First-principles data

With r²SCAN+rVV10, we obtain for Sc-doped wurtzite AlN with Sc on 45.8% of cation sites (stress-free, one quasi-random Al26Sc22N48 cell) an average Z*_Born(Al) for directions perpendicular to c of 2.67 e, a mean Z*_∥(Al), parallel to c of 2.84 e, an average Z*_Born(Sc) for directions perpendicular to c of 3.04 e, a mean Z*_∥(Sc), parallel to c of 3.25 e, an average Z*_Born(N) for directions perpendicular to c of -2.84 e and a mean Z*_∥(N), parallel to c of -3.03 e.
Calculations on monoclinic (P21/c) ZrO2 with Al on 12.5% of the cation sites and F on 6.25% of the anion sites (stress-free, one quasi-random Zr28Al4O60F4 cell) with r²SCAN+rVV10 yield a mean Born charge of aluminum of 3.36 e, a mean Born charge of zirconium of 5.19 e, a mean Born charge of oxygen of -2.55 e and a mean Born charge of fluorine of -1.47 e.
With r²SCAN+rVV10, we obtain for wurtzite Al0.75Sc0.25N doped with Si (6.25% of cation sites), charge-compensated by cation vacancies (2.08% of cation sites) ((0001) film at 0% biaxial strain, one quasi-random Al32Sc12Si3N48 cell) an average Z*_Born(Al) for directions perpendicular to c of 2.62 e, a mean Z*_∥(Al), parallel to c of 2.73 e, an average Z*_Born(Sc) for directions perpendicular to c of 3.00 e, a mean Z*_∥(Sc), parallel to c of 3.29 e, an average Z*_Born(Si) for directions perpendicular to c of 3.20 e and a mean Z*_∥(Si), parallel to c of 3.39 e.
With r²SCAN+rVV10, we obtain for wurtzite Al0.67Sc0.33N with 8.33% Ca and 8.33% Si on the cation sublattice (stress-free, one quasi-random Al24Sc16Si4Ca4N48 cell) an average Z*_Born(Al) for directions perpendicular to c of 2.67 e, a mean Z*_∥(Al), parallel to c of 2.74 e, an average Z*_Born(Sc) for directions perpendicular to c of 2.99 e, a mean Z*_∥(Sc), parallel to c of 3.27 e, an average Z*_Born(Si) for directions perpendicular to c of 3.21 e and a mean Z*_∥(Si), parallel to c of 3.34 e.
With r²SCAN+rVV10, we obtain for wurtzite AlN with 16.7% Zn and 16.7% Ti on the cation sublattice ((0001) film at -1% biaxial strain, one quasi-random Al32Zn8Ti8N48 cell) an average Z*_Born(Al) for directions perpendicular to c of 2.67 e, a mean Z*_∥(Al), parallel to c of 2.79 e, an average Z*_Born(Zn) for directions perpendicular to c of 1.81 e, a mean Z*_∥(Zn), parallel to c of 1.99 e, an average Z*_Born(Ti) for directions perpendicular to c of 3.53 e and a mean Z*_∥(Ti), parallel to c of 3.80 e.
Calculations on Gd-doped wurtzite AlN with Gd on 16.7% of cation sites (stress-free, one quasi-random Al40Gd8N48 cell) with r²SCAN+rVV10 yield an average Z*_Born(Al) for directions perpendicular to c of 2.59 e, a mean Z*_∥(Al), parallel to c of 2.71 e, an average Z*_Born(Gd) for directions perpendicular to c of 3.22 e, a mean Z*_∥(Gd), parallel to c of 3.42 e, an average Z*_Born(N) for directions perpendicular to c of -2.70 e and a mean Z*_∥(N), parallel to c of -2.83 e.